DFT results

r2SCAN predicts that the (0 1 0) face of SiC (carborundum) (Amm2, orthorhombic) (9.4 Å film) has a γ_surf of 2.56 J/m2. In the lab, SiC (hexagonal, P63mc) shows a mean surface energy of 3 J/m².
HSE06 predicts that Zn8Cu (I4/mmm, tetragonal) has a theoretical Eg of 0.00 eV.
LDA gives a neutral As-on-In antisite in In2Ga2AlAs5 (I-4m2) (30-atom cell, from the pure elements) (remark: doubtful: it includes the strain energy of another functional's geometry) a defect formation energy of 1.71 eV.
r2SCAN predicts that the neutral nitrogen vacancy (next to 6 Ta) in Nb2Ta3C2N3 (P3m1, trigonal) (40-atom cell, from the pure elements) has a defect formation energy of 3.72 eV.
HSE12s predicts that an iridium substitutional on germanium in β-trigermanium tetranitride (P6_3/m, hexagonal) (1 in 18) has a theoretical largest energy gap near the Fermi level of 1.902 eV, a theoretical electronic gap between occupied and empty levels of 1.902 eV, a net spin magnetization integrated over the cell of 1 μB and a maximum local spin moment of 0.411 μB.
HSE12 gives Sc9SbGe6 (P1, triclinic) (middle pair) (remark: doubtful: it includes the strain energy of another functional's geometry) a pair interaction energy (negative = attractive) of -0.824 eV.
r2SCAN+SOC gives the neutral vanadium vacancy in V2TiSb (P4_2/mmc, tetragonal) (32-atom cell, from the pure elements) (remark: doubtful: it includes the strain energy of another functional's geometry) a defect formation energy of 1.73 eV.
PBEsol predicts that an aluminum substitutional on titanium in A15 IrTi3 (Pm-3n, cubic) (1 in 24) has a substitutional energy of -0.37 eV.